Simulation summary

Compound & Symmetry & Method & me* [m_e] \\
\hline
HfZrSn3S5Se5 & P3m1 & PBE+D3(BJ) & 0.59 \\